compound & space group & method & remark & energy of mixing from ZnO and CuO in the Fm-3m structure [meV/atom] \\
\hline
ZnCu$_3$O$_4$ & Pm$\bar{3}$m, #221 & SevenNet-l3i5 (machine-learned potential) & doubtful: the cell and its end members may not have kept one structure & -1.800 \\